Simulation summary

With r2SCAN, we obtain for MgPb2GeS4 in Pmm2 a volume of 22.9 Å³/atom.

With HSE06, we obtain for the point defect Ge_Cu^{0} in CuSrGe in P6_3/mmc (24 atoms/cell) a density of states within about 0.4 eV of the Fermi level of 0.291 states/eV per atom.